Calculated properties

B3LYP predicts that Zn24Ca7SrO32 (P1) has a calculated energy band gap of 3.24 eV.